Computed values

We ran WC on cubic potassium hexachlororhenate and found that its largest local spin magnetic moment μ$_{spin}$ is 2.132 Bohr magnetons. In experiments on it, the ordered moment is 2.7 μB (for Re, neutron diffraction).

We ran Stillinger-Weber (force field) on CdHg4Se5 (Imm2) and found that its cell volume per atom is 28.1 Å3/atom.

We ran HSE06 on ScAlN2 (P3m1) (on the lattice of ScGaN2) and found that its calculated E$_{g}$ is 4.28 eV.

We ran HSE06 on a sheet of Bi$_{2}$GeS$_{2}$Te$_{2}$ (remark: doubtful) and found that its conduction band minimum below the vacuum level is 4.67 eV.

When trigonal S$_{3}$SeSnV (P3m1) (at p = 6 GPa) is calculated with LDA (VWN), the calculated E$_{g}$ is 0.00 eV.

We ran PBE+D3(BJ) on hexagonal S$_{4}$WZr (P$\bar{6}$m2) (remark: without LO-TO splitting) and found that its top zone-centre optical mode is 407 cm-1.

When tetragonal ordered Cd$_{0.5}$Zn$_{0.5}$Te (P$\bar{4}$m2) is calculated with PBE, the conduction-band effective mass is 0.06 m₀.

We ran LDA on tetragonal AlAuS$_{2}$ (P4/mmm) and found that its electronic density of states near the Fermi level (within about 0.4 eV) is 0.325 states/eV per atom.

We ran PET-MAD-S 1.6+D3(BJ) (machine-learned potential) on hexagonal ordered InSe$_{0.5}$S$_{0.5}$ (P$\bar{6}$m2) (at p = 1 GPa) and found that its cell volume per atom is 26.9 Å3/atom.

When orthorhombic GeSiW (Fdd2) is calculated with MACE-MPA-0 (machine-learned potential), the cell volume per atom is 14.2 Å3/atom.

We ran PBEsol on monoclinic Lu$_{4}$OS$_{5}$ (Cm) and found that its hole effective mass (harmonic mean over directions) is 0.459 m₀.

We ran CHGNet 0.3.0 (machine-learned potential) on orthorhombic HfLiZr$_{2}$ (Pmm2) and found that its cell volume per atom is 21.7 Å3/atom.